Simulation summary

- KTcCl6 in R-3m, +1.12% shear strain between [1-100] and [11-20]: GAM density of electronic states g(E) within roughly 0.2 eV on either side of the Fermi level 1.409 states/eV per atom
- MoMnOsZn in F-43m: PBEsol+SOC density of electronic states g(E) within roughly 0.2 eV on either side of the Fermi level 0.735 states/eV per atom, maximum local spin moment 1.040 μ_B, largest magnitude of the atomic orbital moment μL 0.055 μ_B
- Co5Al in P-62m, at 2 GPa: r²SCAN density of electronic states g(E) within roughly 0.2 eV on either side of the Fermi level 0.661 states/eV per atom, near-EF spin polarization -57.02 %, maximum local spin moment 1.778 μ_B
- CrMn2Pd in Fm-3m: vdW-DF-C09 (remark: doubtful) density of electronic states g(E) within roughly 0.2 eV on either side of the Fermi level 1.158 states/eV per atom, average Fermi velocity 2.595 10⁵ m/s, near-EF spin polarization -10.91 %, maximum local spin moment 3.232 μ_B
- Hf3Co2Ni3 in No. 189: HSE density of electronic states g(E) within roughly 0.2 eV on either side of the Fermi level 0.415 states/eV per atom
- Ge2Ga2S5 in No. 164: DFT-LDA density of electronic states g(E) within roughly 0.2 eV on either side of the Fermi level 0.132 states/eV per atom
- Cr3Ir in Pm-3n, +3% biaxial strain in the (001) plane, other dimensions held: DFT-LDA density of electronic states g(E) within roughly 0.2 eV on either side of the Fermi level 1.621 states/eV per atom
- Cu6Pd2BiSb in No. 187, on the lattice of Cu6In2BiSb: GGA-PBEsol (remark: doubtful: the k-mesh, or the interpolation on it, may be too coarse) density of electronic states g(E) within roughly 0.2 eV on either side of the Fermi level 0.368 states/eV per atom
- tungsten mononitride (WN) in No. 194: GGA-PBEsol density of electronic states g(E) within roughly 0.2 eV on either side of the Fermi level 0.504 states/eV per atom
- NbPt5Zn2 in No. 139: GGA-PBEsol density of electronic states g(E) within roughly 0.2 eV on either side of the Fermi level 0.412 states/eV per atom
- SrEu4Ag5 in No. 123, on the lattice of SrCa4Ag5: r²SCAN (remark: doubtful) density of electronic states g(E) within roughly 0.2 eV on either side of the Fermi level 0.919 states/eV per atom
- RhNi3Cu4 in No. 139, at 20 GPa: r²SCAN+rVV10 density of electronic states g(E) within roughly 0.2 eV on either side of the Fermi level 1.102 states/eV per atom, near-EF spin polarization -66.12 %, maximum local spin moment 0.605 μ_B
- Ta3Pt2 in No. 139: AM05 density of electronic states g(E) within roughly 0.2 eV on either side of the Fermi level 0.714 states/eV per atom
- MgNi2Ga in Fm-3m, on the lattice of MgPd2Ga: r²SCAN density of electronic states g(E) within roughly 0.2 eV on either side of the Fermi level 0.632 states/eV per atom, average Fermi velocity 4.507 10⁵ m/s, near-EF spin polarization -40.96 %, maximum local spin moment 0.409 μ_B
- Ti5WMn4 in No. 123, at 8 GPa: DFT-LDA density of electronic states g(E) within roughly 0.2 eV on either side of the Fermi level 1.091 states/eV per atom
- Ni3Sn4 in No. 12, +3% shear strain between [001] and [010]: HSE density of electronic states g(E) within roughly 0.2 eV on either side of the Fermi level 0.310 states/eV per atom
- Cr3W in No. 71: r²SCAN-L density of electronic states g(E) within roughly 0.2 eV on either side of the Fermi level 0.682 states/eV per atom, average Fermi velocity 4.742 10⁵ m/s
- AgCu2GaTe4 in No. 121: r²SCAN density of electronic states g(E) within roughly 0.2 eV on either side of the Fermi level 0.606 states/eV per atom
- Nb3GaN in No. 63: HSE density of electronic states g(E) within roughly 0.2 eV on either side of the Fermi level 0.395 states/eV per atom, Voigt–Reuss–Hill shear modulus 102.0 GPa, isotropic Young's modulus in the Voigt–Reuss–Hill (VRH) scheme 266.2 GPa, Poisson's ratio νH in the Hill approximation 0.305, longitudinal wave velocity of the polycrystalline aggregate 6.579 km s⁻¹, transverse elastic wave velocity in the polycrystal 3.485 km s⁻¹
- Ti3HfO in No. 221: HSE density of electronic states g(E) within roughly 0.2 eV on either side of the Fermi level 0.473 states/eV per atom, Voigt–Reuss–Hill shear modulus 87.75 GPa, isotropic Young's modulus in the Voigt–Reuss–Hill (VRH) scheme 221.2 GPa, stiffness matrix element C11 229.4 GPa, stiffness matrix element C12 115.8 GPa, stiffness matrix element C44 117.4 GPa
- NiAg5 in No. 65: GGA-PBEsol density of electronic states g(E) within roughly 0.2 eV on either side of the Fermi level 0.373 states/eV per atom
- ZrAu2Al in Fm-3m: LDA (VWN)+SOC density of electronic states g(E) within roughly 0.2 eV on either side of the Fermi level 0.357 states/eV per atom
- Sc2FeCo3 in R-3m, +1.6% biaxial strain in the (0001) plane, other dimensions held: WC density of electronic states g(E) within roughly 0.2 eV on either side of the Fermi level 1.108 states/eV per atom, near-EF spin polarization -24.02 %, maximum local spin moment 2.032 μ_B
- TaMoS2Se2 in No. 160: rev-vdW-DF2 density of electronic states g(E) within roughly 0.2 eV on either side of the Fermi level 0.444 states/eV per atom